First-principles data

DFT-LDA predicts that the (100) surface of Ga2BAs3 (I-4m2, #119) (3.8 Å thick) has an ionisation energy of 5.07 eV.